Relaxed structures from a DFT study of interstitial C at the Si core of the Frank partial of vacancy type in SiC (P63mc)

They can include metastable forms and reference structures, such as a clean host or a free molecule. Learned potentials proposed many of the starting structures, and made any amorphous part.

The defect in the dipole's cell (C361Si360, charge -1, net moment 1 μB), relaxed in r2SCAN:
721
Lattice="15.9459 -19.0004 0.0069 16.0182 19.0004 0.1043 0 0 12.3107" pbc="T T T"
C 14.193 -6.481 0.045
Si 24.798 -8.034 0.065
C 19.475 -6.553 0.061
Si 15.98 -5.927 0.058
Si 21.23 -5.872 0.066
C 16.026 -4.057 0.085
C 21.238 -4.016 0.08
C 10.707 -3.702 0.06
Si 17.79 -3.437 0.084
Si 22.978 -3.352 0.091
Si 12.546 -3.332 0.089
Si 28.21 -2.394 0.093
C 17.863 -1.564 0.104
C 23.067 -1.504 0.131
Si 16.127 -0.934 0.122
Si 21.323 -0.926 0.124
C 28.223 -0.406 0.137
C 16.123 0.931 0.134
Si 19.572 1.547 0.135
C 8.985 2.866 0.114
C 24.714 3.148 0.099
C 14.292 3.411 0.138
C 19.502 3.417 0.11
Si 26.543 3.49 0.115
Si 10.73 3.748 0.142
Si 21.268 3.966 0.101
Si 16.033 4.055 0.12
C 26.599 5.357 0.109
C 10.686 5.606 0.108
Si 7.115 5.748 0.064
C 16.009 5.928 0.102
Si 12.455 6.376 0.107
Si 17.773 6.566 0.094
C 7.125 7.655 0.064
C 12.466 8.253 0.091
Si 10.658 8.685 0.084
Si 15.993 9.073 0.084
C 10.662 10.565 0.069
C 12.685 -1.507 0.162
Si 10.976 -0.866 0.218
C 21.337 0.916 0.152
Si 14.388 1.552 0.171
C 11.037 0.921 0.275
Si 9.219 1.026 0.388
Si 6.355 0.232 1.226
C 7.998 -3.315 1.407
Si 4.46 -2.306 1.428
C 4.497 -0.357 1.357
C 16.783 -16.757 1.488
C 18.615 -14.201 1.526
C 13.233 -14.029 1.518
Si 15.03 -13.486 1.526
Si 20.404 -13.518 1.549
C 15.042 -11.566 1.548
C 9.724 -11.067 1.537
Si 13.288 -10.81 1.546
C 7.943 -8.377 1.509
Si 11.514 -8.136 1.544
C 6.165 -5.672 1.481
Si 7.969 -5.22 1.466
C 2.635 -2.906 1.461
Si 0.806 0.316 1.46
C 25.323 0.438 1.499
C 6.348 2.286 1.481
Si 2.662 2.876 1.479
C 20.4 -11.588 1.574
Si 18.605 -10.997 1.563
C 18.596 -9.098 1.578
C 13.266 -8.919 1.559
C 23.924 -8.746 1.603
Si 16.828 -8.456 1.574
Si 22.117 -8.307 1.595
C 16.84 -6.567 1.595
C 22.116 -6.442 1.605
C 11.518 -6.256 1.556
Si 18.606 -5.938 1.602
Si 13.338 -5.825 1.586
Si 23.868 -5.718 1.614
C 18.637 -4.067 1.621
C 13.394 -3.977 1.624
C 23.846 -3.909 1.622
Si 15.179 -3.415 1.628
Si 20.387 -3.408 1.623
Si 9.816 -3.007 1.602
Si 25.485 -2.966 1.61
C 29.141 -2.983 1.625
C 20.455 -1.549 1.648
Si 24.211 -1.091 1.578
C 30.935 -0.319 1.6
Si 27.24 0.498 1.577
C 27.372 2.537 1.59
Si 29.188 3.026 1.604
Si 8.035 3.309 1.628
Si 23.877 3.8 1.631
Si 18.643 4.052 1.647
C 8.027 5.219 1.615
C 23.929 5.656 1.624
C 13.369 5.841 1.647
C 18.64 5.929 1.633
Si 25.742 6.045 1.644
Si 9.775 6.099 1.639
Si 15.124 6.534 1.639
Si 20.417 6.5 1.625
C 9.796 7.982 1.625
Si 7.981 8.376 1.605
C 15.122 8.42 1.625
C 20.418 8.387 1.616
Si 23.988 8.734 1.624
Si 13.327 8.94 1.627
Si 18.656 9.072 1.618
C 13.318 10.839 1.613
C 18.644 10.971 1.607
Si 11.508 11.305 1.606
Si 22.201 11.418 1.605
Si 16.86 11.626 1.609
C 11.494 13.222 1.599
C 16.847 13.547 1.597
Si 13.23 14.066 1.611
Si 18.642 14.169 1.587
Si 14.991 16.737 1.593
C 15.269 -1.551 1.662
Si 13.544 -0.912 1.696
Si 18.711 -0.936 1.65
C 13.561 0.929 1.721
C 18.681 0.928 1.653
Si 16.951 1.562 1.668
C 11.675 3.323 1.69
C 16.892 3.439 1.659
C 22.092 3.356 1.657
Si 13.407 3.991 1.674
C 9.947 -1.175 1.788
Si 11.824 1.509 1.786
Si 22.171 1.501 1.785
C 8.762 -0.067 2.038
C 7.283 -0.559 2.609
Si 7.181 -2.508 2.902
Si 3.572 0.304 2.933
C 14.043 -16.693 3.037
Si 15.872 -16.101 3.034
Si 8.846 -7.843 3.047
C 8.832 -5.944 3.022
Si 5.314 -4.948 3.013
C 5.349 -3.003 2.975
C 1.734 -0.329 2.982
Si 24.422 1.265 3.04
C 3.587 2.237 3.009
Si 5.403 2.909 3.029
C 15.913 -14.173 3.06
Si 17.71 -13.557 3.069
Si 12.377 -13.293 3.063
C 17.716 -11.637 3.096
C 12.382 -11.375 3.078
Si 15.941 -10.968 3.092
Si 21.263 -10.885 3.121
Si 10.635 -10.555 3.075
C 15.934 -9.072 3.108
C 21.25 -8.999 3.128
C 10.602 -8.664 3.078
Si 14.178 -8.359 3.103
Si 19.472 -8.435 3.122
Si 24.799 -8.041 3.147
C 14.193 -6.482 3.123
C 19.478 -6.548 3.139
Si 15.979 -5.927 3.136
Si 21.235 -5.865 3.143
Si 10.66 -5.565 3.094
Si 26.519 -5.258 3.148
C 10.707 -3.701 3.137
C 26.488 -3.329 3.149
Si 28.166 -2.346 3.141
C 23.147 -1.408 3.146
C 28.078 -0.273 3.138
Si 29.971 0.35 3.13
C 5.381 4.872 3.081
Si 7.116 5.747 3.142
C 7.126 7.654 3.141
C 10.664 10.563 3.147
C 21.304 10.846 3.145
C 15.977 10.973 3.15
Si 19.539 11.582 3.144
C 14.157 13.475 3.146
C 19.532 13.503 3.127
Si 15.935 14.177 3.137
C 15.918 16.105 3.128
Si 17.737 16.745 3.106
C 24.802 -6.175 3.151
C 16.024 -4.058 3.163
C 21.249 -4.001 3.155
Si 17.787 -3.437 3.163
Si 12.546 -3.331 3.166
Si 22.99 -3.308 3.15
C 17.853 -1.566 3.185
C 12.686 -1.506 3.24
Si 16.12 -0.932 3.202
Si 21.337 -0.908 3.179
C 16.106 0.932 3.211
C 21.192 0.913 3.224
Si 19.494 1.55 3.207
Si 14.378 1.552 3.248
C 8.985 2.866 3.192
C 24.701 3.092 3.15
Si 26.538 3.319 3.154
C 14.287 3.412 3.216
C 19.478 3.423 3.189
Si 10.731 3.747 3.219
Si 21.24 3.987 3.186
Si 16.027 4.056 3.197
C 26.599 5.254 3.161
C 10.686 5.605 3.185
C 16.007 5.929 3.18
C 21.27 5.852 3.168
Si 23.07 6.326 3.164
Si 12.456 6.374 3.184
Si 17.77 6.568 3.171
C 23.073 8.206 3.16
C 12.467 8.251 3.168
C 17.768 8.46 3.159
Si 10.66 8.683 3.162
Si 21.319 8.953 3.156
Si 15.992 9.072 3.162
Si 14.178 11.542 3.152
Si 10.977 -0.866 3.296
C 11.039 0.922 3.352
Si 9.22 1.027 3.466
Si 6.357 0.232 4.303
C 4.5 -0.357 4.433
Si 7.97 -5.22 4.543
C 7.998 -3.315 4.485
C 2.638 -2.907 4.537
Si 4.462 -2.307 4.505
Si 0.796 0.319 4.53
C 16.784 -16.755 4.567
C 18.617 -14.201 4.604
C 13.231 -14.035 4.598
Si 15.028 -13.489 4.603
Si 20.404 -13.518 4.627
C 15.04 -11.568 4.625
C 9.727 -11.094 4.606
Si 18.606 -10.996 4.641
Si 13.284 -10.818 4.621
C 13.265 -8.924 4.634
C 7.945 -8.382 4.585
Si 11.515 -8.135 4.62
C 11.519 -6.255 4.633
C 6.166 -5.673 4.559
C 6.348 2.286 4.558
Si 2.663 2.876 4.558
C 20.4 -11.589 4.652
C 18.596 -9.097 4.656
C 23.923 -8.751 4.682
Si 16.828 -8.455 4.652
Si 22.117 -8.305 4.672
C 16.841 -6.567 4.672
C 22.116 -6.439 4.681
Si 18.607 -5.937 4.679
Si 13.338 -5.825 4.663
Si 23.864 -5.706 4.685
C 18.639 -4.066 4.698
C 13.393 -3.977 4.701
C 23.838 -3.887 4.689
Si 15.177 -3.414 4.706
Si 20.391 -3.406 4.696
Si 9.816 -3.006 4.679
Si 25.484 -2.952 4.688
C 29.118 -2.943 4.679
C 15.265 -1.55 4.742
C 20.472 -1.553 4.709
Si 24.202 -1.071 4.69
Si 18.714 -0.936 4.721
C 30.904 -0.312 4.662
C 25.232 0.481 4.675
Si 27.165 0.524 4.677
C 18.638 0.925 4.733
Si 22.132 1.488 4.745
C 27.367 2.52 4.689
Si 29.184 3.023 4.687
Si 8.036 3.309 4.706
C 16.881 3.44 4.738
C 22.077 3.359 4.715
Si 23.87 3.769 4.699
Si 18.63 4.056 4.725
C 8.027 5.219 4.693
C 23.929 5.635 4.698
C 13.369 5.841 4.726
C 18.634 5.933 4.712
Si 25.748 6 4.702
Si 9.776 6.098 4.717
Si 15.125 6.534 4.719
Si 20.411 6.507 4.705
C 9.796 7.981 4.703
Si 7.981 8.374 4.683
C 15.122 8.419 4.704
C 20.414 8.391 4.696
Si 23.99 8.725 4.697
Si 13.328 8.937 4.704
Si 18.654 9.073 4.697
C 13.318 10.833 4.69
C 18.643 10.972 4.685
Si 11.51 11.3 4.686
Si 22.202 11.415 4.683
Si 16.861 11.625 4.686
C 11.497 13.216 4.68
C 16.849 13.546 4.673
Si 13.223 14.079 4.678
Si 18.644 14.168 4.664
Si 14.979 16.747 4.662
Si 13.542 -0.911 4.776
C 13.56 0.93 4.803
Si 16.925 1.562 4.751
C 11.675 3.324 4.769
Si 13.407 3.99 4.754
C 9.948 -1.175 4.866
Si 11.823 1.51 4.866
C 8.763 -0.066 5.116
C 7.284 -0.559 5.687
Si 7.182 -2.508 5.98
Si 3.572 0.304 6.006
C 14.043 -16.693 6.118
Si 15.872 -16.101 6.114
C 15.912 -14.173 6.138
Si 17.71 -13.557 6.147
Si 12.376 -13.294 6.14
Si 10.634 -10.555 6.142
C 10.602 -8.664 6.15
Si 8.846 -7.843 6.122
C 8.832 -5.944 6.099
Si 5.314 -4.948 6.091
C 5.349 -3.003 6.053
C 1.733 -0.329 6.05
C 3.587 2.237 6.087
Si 5.403 2.909 6.107
C 17.716 -11.637 6.173
C 12.381 -11.376 6.157
Si 15.941 -10.968 6.168
Si 21.263 -10.885 6.199
C 15.934 -9.072 6.185
C 21.25 -8.999 6.205
Si 14.178 -8.359 6.177
Si 19.472 -8.435 6.2
Si 24.799 -8.041 6.221
C 14.193 -6.482 6.199
C 19.478 -6.548 6.216
C 24.802 -6.174 6.219
Si 15.979 -5.927 6.213
Si 21.235 -5.864 6.221
Si 10.66 -5.565 6.171
Si 26.519 -5.257 6.226
C 16.024 -4.058 6.24
C 21.249 -4 6.232
C 10.707 -3.701 6.215
Si 17.787 -3.437 6.24
Si 12.546 -3.33 6.245
Si 22.989 -3.306 6.23
C 26.487 -3.329 6.225
Si 28.164 -2.346 6.219
C 23.145 -1.405 6.239
Si 21.334 -0.907 6.241
C 28.073 -0.273 6.214
Si 29.968 0.35 6.206
C 21.172 0.912 6.236
C 24.698 3.092 6.241
Si 26.534 3.315 6.232
Si 21.238 3.988 6.244
C 5.381 4.872 6.159
C 26.598 5.253 6.239
Si 7.116 5.747 6.22
C 21.269 5.853 6.243
Si 23.07 6.326 6.234
C 7.126 7.654 6.22
C 23.073 8.206 6.233
C 12.467 8.251 6.247
C 17.768 8.46 6.239
Si 10.66 8.683 6.24
Si 21.319 8.953 6.233
Si 15.992 9.072 6.24
C 10.664 10.563 6.226
C 21.304 10.846 6.223
C 15.977 10.973 6.227
Si 14.178 11.542 6.224
Si 19.539 11.582 6.221
C 14.157 13.474 6.211
C 19.532 13.503 6.205
Si 15.935 14.176 6.208
C 15.918 16.105 6.193
Si 17.737 16.745 6.177
C 17.853 -1.566 6.257
C 12.686 -1.506 6.319
Si 16.12 -0.932 6.279
C 16.106 0.932 6.303
Si 24.386 1.265 6.299
Si 14.378 1.552 6.333
Si 19.483 1.551 6.26
C 8.986 2.866 6.27
C 14.287 3.412 6.297
C 19.475 3.424 6.26
Si 10.731 3.747 6.298
Si 16.027 4.056 6.279
C 10.686 5.605 6.264
C 16.007 5.929 6.261
Si 12.456 6.374 6.263
Si 17.77 6.568 6.252
Si 10.977 -0.866 6.375
C 11.04 0.922 6.432
Si 9.22 1.027 6.545
Si 6.355 0.232 7.38
C 4.497 -0.357 7.51
C 16.782 -16.757 7.646
C 6.165 -5.672 7.636
Si 7.97 -5.22 7.62
C 7.998 -3.315 7.563
C 2.635 -2.906 7.613
Si 4.46 -2.306 7.582
Si 0.805 0.316 7.6
C 6.348 2.286 7.636
Si 2.662 2.876 7.636
C 18.615 -14.201 7.682
C 13.233 -14.03 7.678
Si 15.029 -13.487 7.68
Si 20.404 -13.518 7.706
C 15.042 -11.566 7.702
C 20.4 -11.588 7.73
C 9.723 -11.067 7.675
Si 18.605 -10.997 7.718
Si 13.288 -10.81 7.695
C 18.596 -9.098 7.733
C 13.266 -8.919 7.709
Si 16.827 -8.456 7.729
C 7.942 -8.377 7.661
Si 22.117 -8.306 7.749
Si 11.514 -8.136 7.695
C 16.84 -6.568 7.749
C 11.518 -6.256 7.71
Si 13.338 -5.825 7.739
C 29.14 -2.984 7.733
C 30.932 -0.32 7.723
Si 22.163 1.497 7.668
C 16.847 13.547 7.749
Si 13.23 14.066 7.745
Si 18.642 14.169 7.74
Si 14.99 16.737 7.73
C 23.924 -8.746 7.76
C 22.116 -6.442 7.758
Si 18.606 -5.938 7.757
Si 23.867 -5.717 7.756
C 18.636 -4.068 7.775
C 13.394 -3.977 7.779
C 23.845 -3.907 7.756
Si 15.179 -3.414 7.784
Si 20.386 -3.408 7.77
Si 9.816 -3.006 7.757
Si 25.482 -2.961 7.765
C 15.269 -1.551 7.821
C 20.453 -1.551 7.771
Si 24.205 -1.083 7.804
Si 18.708 -0.936 7.793
Si 27.231 0.498 7.781
C 18.671 0.927 7.817
Si 16.945 1.562 7.836
C 27.37 2.536 7.788
Si 29.186 3.025 7.769
Si 8.035 3.309 7.784
C 11.675 3.323 7.849
C 16.89 3.439 7.819
C 22.087 3.357 7.77
Si 23.873 3.796 7.765
Si 13.407 3.991 7.834
Si 18.641 4.053 7.803
C 8.027 5.219 7.771
C 23.927 5.655 7.772
C 13.369 5.841 7.806
C 18.639 5.93 7.792
Si 25.74 6.044 7.759
Si 9.775 6.099 7.795
Si 15.124 6.534 7.798
Si 20.417 6.501 7.785
C 9.796 7.982 7.781
Si 7.981 8.376 7.761
C 15.122 8.42 7.783
C 20.417 8.387 7.775
Si 23.988 8.734 7.771
Si 13.327 8.94 7.782
Si 18.656 9.072 7.775
C 13.318 10.838 7.767
C 18.644 10.971 7.763
Si 11.508 11.305 7.766
Si 22.201 11.418 7.76
Si 16.86 11.626 7.763
C 11.494 13.222 7.761
C 9.947 -1.175 7.944
Si 13.545 -0.912 7.855
C 25.313 0.443 7.86
C 13.562 0.929 7.887
Si 11.824 1.509 7.946
C 8.762 -0.067 8.194
C 7.282 -0.559 8.764
C 5.348 -3.003 9.13
Si 7.181 -2.509 9.057
C 1.733 -0.329 9.13
Si 3.571 0.304 9.084
C 14.031 -16.711 9.199
Si 15.866 -16.105 9.195
C 15.908 -14.176 9.216
Si 17.708 -13.559 9.225
Si 12.389 -13.263 9.214
C 12.391 -11.354 9.235
Si 15.94 -10.968 9.246
Si 10.635 -10.55 9.22
C 10.601 -8.661 9.229
Si 8.845 -7.841 9.2
C 8.832 -5.943 9.177
Si 10.66 -5.565 9.249
Si 5.313 -4.947 9.168
C 28.221 -0.407 9.213
C 3.587 2.236 9.164
Si 5.403 2.908 9.185
C 5.381 4.871 9.236
C 17.715 -11.639 9.251
Si 21.263 -10.883 9.278
C 15.933 -9.072 9.263
C 21.251 -8.995 9.285
Si 14.177 -8.357 9.255
Si 19.47 -8.437 9.278
Si 24.798 -8.034 9.303
C 19.475 -6.553 9.294
C 14.193 -6.481 9.276
C 24.8 -6.164 9.302
Si 15.98 -5.927 9.29
Si 21.23 -5.872 9.298
Si 26.514 -5.244 9.309
C 16.026 -4.057 9.318
C 21.237 -4.016 9.308
C 10.707 -3.702 9.293
Si 17.79 -3.437 9.318
Si 12.546 -3.332 9.322
Si 22.977 -3.35 9.289
C 26.49 -3.305 9.305
Si 28.208 -2.394 9.265
C 17.862 -1.565 9.339
C 23.065 -1.502 9.257
Si 21.319 -0.925 9.294
Si 30.018 0.323 9.27
C 21.319 0.916 9.295
Si 19.564 1.547 9.327
C 8.985 2.866 9.348
C 24.712 3.152 9.294
C 19.499 3.418 9.338
Si 26.54 3.49 9.271
Si 21.265 3.967 9.325
C 26.599 5.357 9.291
C 10.686 5.606 9.341
Si 7.115 5.748 9.297
C 21.281 5.838 9.324
C 16.009 5.929 9.338
Si 23.075 6.334 9.312
Si 12.455 6.376 9.341
Si 17.772 6.566 9.33
C 7.125 7.655 9.297
C 23.075 8.212 9.312
C 12.466 8.253 9.324
C 17.769 8.459 9.317
Si 10.658 8.685 9.318
Si 21.32 8.955 9.311
Si 15.993 9.073 9.318
C 10.662 10.565 9.304
C 21.304 10.847 9.301
C 15.977 10.974 9.305
Si 14.178 11.544 9.303
Si 19.539 11.583 9.299
C 14.156 13.478 9.292
C 19.531 13.504 9.283
Si 15.934 14.176 9.287
C 15.918 16.104 9.273
Si 17.736 16.745 9.256
C 12.685 -1.507 9.397
Si 16.126 -0.934 9.359
C 16.122 0.931 9.383
Si 14.388 1.552 9.413
C 14.292 3.411 9.375
Si 10.73 3.748 9.376
Si 16.033 4.055 9.358
Si 10.976 -0.866 9.452
C 11.038 0.921 9.51
Si 24.984 1.349 9.502
Si 9.219 1.026 9.622
Si 6.355 0.231 10.458
C 7.997 -3.315 10.64
C 4.497 -0.357 10.588
C 16.786 -16.759 10.722
C 7.943 -8.376 10.74
C 6.165 -5.671 10.714
Si 7.969 -5.22 10.698
C 2.634 -2.906 10.692
Si 4.46 -2.306 10.66
Si 0.808 0.315 10.685
C 6.348 2.286 10.714
Si 2.663 2.876 10.713
C 18.616 -14.202 10.759
C 13.217 -14.032 10.753
Si 15.022 -13.491 10.758
Si 20.404 -13.518 10.783
C 15.04 -11.568 10.781
C 20.399 -11.589 10.807
C 9.726 -11.063 10.761
Si 18.605 -10.998 10.796
Si 13.291 -10.802 10.776
C 18.595 -9.1 10.811
C 13.267 -8.914 10.789
C 23.924 -8.746 10.837
Si 16.827 -8.456 10.807
Si 22.121 -8.298 10.827
Si 11.513 -8.135 10.775
C 16.84 -6.567 10.827
C 22.124 -6.427 10.837
C 11.518 -6.255 10.788
Si 18.607 -5.938 10.835
Si 13.338 -5.826 10.818
Si 23.879 -5.679 10.84
C 23.867 -3.846 10.844
Si 9.815 -3.007 10.835
C 29.137 -2.972 10.834
Si 25.517 -2.814 10.842
Si 23.903 -1.07 10.848
C 30.934 -0.323 10.817
Si 27.349 -0.138 10.832
C 23.861 0.741 10.847
C 26.415 1.418 10.839
C 27.261 2.752 10.845
Si 29.151 3.011 10.842
C 8.027 5.219 10.848
Si 7.981 8.377 10.838
C 13.318 10.839 10.845
C 18.644 10.971 10.84
Si 11.509 11.305 10.841
Si 22.201 11.419 10.838
Si 16.86 11.626 10.841
C 11.496 13.22 10.835
C 16.847 13.547 10.829
Si 13.229 14.07 10.833
Si 18.641 14.169 10.819
Si 14.992 16.734 10.817
C 18.64 -4.065 10.853
C 13.394 -3.978 10.857
Si 15.179 -3.415 10.862
Si 20.394 -3.407 10.852
C 15.269 -1.552 10.897
C 20.478 -1.542 10.865
Si 13.545 -0.913 10.931
Si 18.726 -0.938 10.877
C 18.729 0.928 10.891
Si 22.156 1.457 10.871
Si 16.977 1.561 10.908
Si 8.035 3.309 10.861
C 11.676 3.323 10.925
C 22.119 3.32 10.867
C 16.901 3.437 10.894
Si 23.893 3.811 10.854
Si 13.408 3.991 10.909
Si 18.651 4.047 10.88
C 23.932 5.662 10.854
C 13.369 5.842 10.882
C 18.644 5.925 10.868
Si 9.775 6.099 10.873
Si 25.745 6.053 10.857
Si 15.124 6.535 10.874
Si 20.421 6.497 10.86
C 9.795 7.983 10.858
C 15.121 8.42 10.859
C 20.419 8.385 10.851
Si 23.988 8.737 10.852
Si 13.327 8.941 10.86
Si 18.657 9.071 10.852
C 9.946 -1.176 11.021
C 13.561 0.928 10.96
Si 11.824 1.509 11.022
C 8.761 -0.067 11.271
C 7.282 -0.559 11.842
Si 7.18 -2.509 12.135
Si 5.313 -4.947 12.246
C 5.348 -3.003 12.208
C 1.733 -0.329 12.213
Si 3.571 0.304 12.164
Si 24.995 1.348 12.175
C 3.587 2.236 12.242
C 14.032 -16.71 12.266
Si 15.867 -16.105 12.263
C 15.908 -14.176 12.292
Si 17.708 -13.559 12.301
Si 12.389 -13.262 12.3
C 17.715 -11.639 12.329
C 12.392 -11.354 12.311
Si 15.941 -10.968 12.324
Si 10.635 -10.55 12.307
C 15.933 -9.072 12.34
C 10.601 -8.661 12.31
Si 14.178 -8.357 12.335
Si 8.845 -7.841 12.28
C 8.832 -5.943 12.255
Si 10.66 -5.565 12.327
Si 5.403 2.908 12.263
C 5.381 4.872 12.314
Si 17.736 16.745 12.337
Si 21.263 -10.883 12.353
C 21.251 -8.995 12.359
Si 19.47 -8.437 12.355
C 24.8 -6.164 12.378
Si 26.514 -5.244 12.374
C 26.491 -3.305 12.377
Si 30.019 0.324 12.375
C 21.282 5.838 12.398
Si 23.075 6.335 12.397
C 23.075 8.212 12.392
C 17.769 8.459 12.392
Si 21.32 8.955 12.388
C 21.304 10.847 12.378
C 15.977 10.974 12.383
Si 14.178 11.544 12.383
Si 19.539 11.583 12.377
C 14.156 13.478 12.376
C 19.531 13.504 12.361
Si 15.935 14.176 12.368
C 15.918 16.104 12.358
